{"formula": "FeI3", "sg": "R-3", "xc": "r2SCAN+U+rVV10", "net magnetization [Bohr magnetons per atom]": 0.0}
{"formula": "La3TiSb5", "sg": "P63/mcm, No. 193", "xc": "GGA-PBE", "net magnetization [Bohr magnetons per atom]": 0.0}